Calculated properties

diamond cubic Si in Fd-3m, C on Si's site next to Zn on Si's site, charge 0, spin 1, about C3v symmetry, nucleus: Si with 4 Si at 2.35 to 2.37 Å, 2.35 Å from the atom with the most spin, mean of 6 alike by DD-PBE0 on HSE06 geometries => net spin on the atom (in its Voronoi cell) 0.042 electrons